Calculations on a C atom (in C2H8NSi; bonded to 3 H and N; one of 2 alike) of reacted SiH3(NMe2) (split into C2H8NSi (on Al and N) and H (on Al)) on clean (10-10) surface of AlN (coverage 1.08 per nm²) with r²SCAN ΔSCF on r²SCAN+rVV10 geometries (remark: its lab check passed, but had no case like this; other products may be lower) yield a C 1s BE (vs. E_vac of the adsorbate-free surface, one-point calibration to experiment) of 291.26 eV.
Calculations on a C atom (bonded to 3 H and C; C-C 1.54 Å) of intact adsorbed ZnEt2 on fluorinated m-HfO2(001) with 7.6 bridging F/nm² (coverage 0.95 per nm²) with r²SCAN ΔSCF on r²SCAN+rVV10 geometries (remark: its lab check passed, but had no case like this; one of several forms of this termination; the surface is metastable, as it has a lower form) yield a C 1s BE (vs. E_vac of the adsorbate-free surface, one-point calibration to experiment) of 289.90 eV.
With RPBE ΔSCF on r²SCAN+rVV10 geometries, we obtain for a C atom (in C4H11NSi; bonded to 2 H and C, and to 3 Mo of the surface) of reacted SiH3(NEt2) (split into C4H11NSi (on Mo) and 2 × H (on Mo)) on clean Mo(110) (coverage 0.89 per nm²) (remark: its lab check passed, but had no case like this; other products may be lower) a C 1s binding energy (referenced to the Fermi level, calibrated to one measured line) of 284.54 eV.
Calculations on a C atom (in C4H12NSi; bonded to 2 H, N and C; one of 2 alike) of the adsorbed product of the step SiH2(NEt2)2 → SiH2(NEt2)* + NEt2* on clean (10-10) surface of wurtzite ZnO (coverage 0.75 per nm²) with HSE06 ΔSCF on r²SCAN+rVV10 geometries (remark: its lab check passed, but had no case like this; the product may have lower forms) yield a C 1s BE (vs. E_vac of the adsorbate-free surface, one-point calibration to experiment) of 291.46 eV.